When LiPdGa₂ intermetallic [Fm3̄m, No. 225] (r2SCAN-optimized geometry) is calculated with r²SCAN, the product ρλ of resistivity and mean free path (constant mean free path) is 11.4 ×10⁻¹⁶ Ω m². We ran r²SCAN+SOC on Pd₂Zn intermetallic [Pnma, No. 62] (at the r2SCAN equilibrium geometry, lattice constants ordered b < a < c) and found that its product ρλ of resistivity and mean free path (constant mean free path, along a) is 14.3 ×10⁻¹⁶ Ω m², its product ρλ of resistivity and mean free path (constant mean free path, along b) is 27.0 ×10⁻¹⁶ Ω m², its product ρλ of resistivity and mean free path (constant mean free path, along c) is 15.2 ×10⁻¹⁶ Ω m² and its product ρλ of resistivity and mean free path (constant mean free path, from the conductivity's mean over directions) is 17.4 ×10⁻¹⁶ Ω m². We ran HSE06 on Nb2AlC MAX phase [P63/mmc] (r2SCAN structure) and found that its product ρλ of resistivity and mean free path (constant mean free path, along a) is 9.96 ×10⁻¹⁶ Ω m², its product ρλ of resistivity and mean free path (constant mean free path, along c) is 42.9 ×10⁻¹⁶ Ω m² and its product ρλ of resistivity and mean free path (constant mean free path, from the conductivity's mean over directions) is 13.4 ×10⁻¹⁶ Ω m². When HfOs2 [P63/mmc] (r2SCAN structure) is calculated with r²SCAN+SOC, the product ρλ of resistivity and mean free path (constant mean free path, along a) is 27.6 ×10⁻¹⁶ Ω m², the product ρλ of resistivity and mean free path (constant mean free path, along c) is 13.4 ×10⁻¹⁶ Ω m² and the product ρλ of resistivity and mean free path (constant mean free path, from the conductivity's mean over directions) is 20.4 ×10⁻¹⁶ Ω m². We ran HSE06 on CaCu₄In intermetallic [F4̄3m, No. 216] (remark: not checked against measurements) and found that its product ρλ of resistivity and mean free path (constant mean free path) is 11.4 ×10⁻¹⁶ Ω m². When damiaoite (PtIn₂) (r2SCAN-optimized geometry) is calculated with HSE06, the product ρλ of resistivity and mean free path (constant mean free path) is 9.43 ×10⁻¹⁶ Ω m². When CaIrIn₄ intermetallic [Pmma, No. 51] (r2SCAN-relaxed structure, b < c < a) is calculated with GGA-PBEsol, the product ρλ of resistivity and mean free path (constant mean free path, along a) is 36.5 ×10⁻¹⁶ Ω m², the product ρλ of resistivity and mean free path (constant mean free path, along b) is 21.0 ×10⁻¹⁶ Ω m², the product ρλ of resistivity and mean free path (constant mean free path, along c) is 37.1 ×10⁻¹⁶ Ω m² and the product ρλ of resistivity and mean free path (constant mean free path, from the conductivity's mean over directions) is 29.5 ×10⁻¹⁶ Ω m². We ran r²SCAN+SOC on the lithium lanthanum germanide Li₄La₃Ge₄ [Immm, No. 71] (crystal structure from r²SCAN, cell edges a, b, c in order of increasing length) and found that its product ρλ of resistivity and mean free path (constant mean free path, along a) is 23.2 ×10⁻¹⁶ Ω m², its product ρλ of resistivity and mean free path (constant mean free path, along b) is 61.2 ×10⁻¹⁶ Ω m², its product ρλ of resistivity and mean free path (constant mean free path, along c) is 41.7 ×10⁻¹⁶ Ω m² and its product ρλ of resistivity and mean free path (constant mean free path, from the conductivity's mean over directions) is 36.0 ×10⁻¹⁶ Ω m². We ran GGA-PBEsol on fcc Rh (remark: not checked against measurements) and found that its product ρλ of resistivity and mean free path (constant mean free path) is 3.22 ×10⁻¹⁶ Ω m². When the lutetium nickel boride LuNiB₄ [Pbam, No. 55] (r2SCAN-relaxed structure, c < a < b) is calculated with r²SCAN+SOC, the product ρλ of resistivity and mean free path (constant mean free path, along a) is 19.8 ×10⁻¹⁶ Ω m², the product ρλ of resistivity and mean free path (constant mean free path, along b) is 33.0 ×10⁻¹⁶ Ω m², the product ρλ of resistivity and mean free path (constant mean free path, along c) is 10.7 ×10⁻¹⁶ Ω m² and the product ρλ of resistivity and mean free path (constant mean free path, from the conductivity's mean over directions) is 17.2 ×10⁻¹⁶ Ω m². We ran HSE06 on B2 RhGa (r2SCAN-optimized geometry) and found that its product ρλ of resistivity and mean free path (constant mean free path) is 15.6 ×10⁻¹⁶ Ω m². When the scandium nickel carbide Sc₃NiC₄ [Immm, No. 71] (crystal structure from r²SCAN, cell edges a, b, c in order of increasing length) is calculated with GGA-PBEsol, the product ρλ of resistivity and mean free path (constant mean free path, along a) is 17.8 ×10⁻¹⁶ Ω m², the product ρλ of resistivity and mean free path (constant mean free path, along b) is 20.2 ×10⁻¹⁶ Ω m², the product ρλ of resistivity and mean free path (constant mean free path, along c) is 46.4 ×10⁻¹⁶ Ω m² and the product ρλ of resistivity and mean free path (constant mean free path, from the conductivity's mean over directions) is 23.6 ×10⁻¹⁶ Ω m². When CaIn₂ intermetallic [P6₃/mmc, No. 194] (r2SCAN-optimized geometry) is calculated with HSE06, the product ρλ of resistivity and mean free path (constant mean free path, along a) is 59.0 ×10⁻¹⁶ Ω m², the product ρλ of resistivity and mean free path (constant mean free path, along c) is 128 ×10⁻¹⁶ Ω m² and the product ρλ of resistivity and mean free path (constant mean free path, from the conductivity's mean over directions) is 72.0 ×10⁻¹⁶ Ω m². When La₃Ni₂B₂N₃ [I4/mmm, No. 139] (r2SCAN-optimized geometry) is calculated with LAK, the product ρλ of resistivity and mean free path (constant mean free path, along a) is 11.5 ×10⁻¹⁶ Ω m², the product ρλ of resistivity and mean free path (constant mean free path, along c) is 36.8 ×10⁻¹⁶ Ω m² and the product ρλ of resistivity and mean free path (constant mean free path, from the conductivity's mean over directions) is 15.0 ×10⁻¹⁶ Ω m². When LaNiSn intermetallic [Pnma, No. 62] (r2SCAN-relaxed structure, b < c < a) is calculated with r²SCAN+SOC, the product ρλ of resistivity and mean free path (constant mean free path, along a) is 19.1 ×10⁻¹⁶ Ω m², the product ρλ of resistivity and mean free path (constant mean free path, along b) is 21.9 ×10⁻¹⁶ Ω m², the product ρλ of resistivity and mean free path (constant mean free path, along c) is 31.7 ×10⁻¹⁶ Ω m² and the product ρλ of resistivity and mean free path (constant mean free path, from the conductivity's mean over directions) is 23.2 ×10⁻¹⁶ Ω m². We ran HSE06 on tetragonal Mo₅Si₃ (r2SCAN-optimized geometry) and found that its product ρλ of resistivity and mean free path (constant mean free path, along a) is 16.3 ×10⁻¹⁶ Ω m², its product ρλ of resistivity and mean free path (constant mean free path, along c) is 19.6 ×10⁻¹⁶ Ω m² and its product ρλ of resistivity and mean free path (constant mean free path, from the conductivity's mean over directions) is 17.3 ×10⁻¹⁶ Ω m².